crystal & symmetry & system & method & D(E) averaged from about 0.4 eV below to about 0.4 eV above EF [states/eV per atom] \\
\hline
Zr6AgIn & No. 200 & Ga-for-In substitution, 1 in 4 & GGA-PBEsol & 0.947 \\